* tetragonal Au2 Ca1 Pt1 (P4/mmm): rev-vdW-DF2 N(E) within ~0.2 eV of EF 0.170 states/eV per atom, average electron speed at the Fermi level 8.375 10⁵ m/s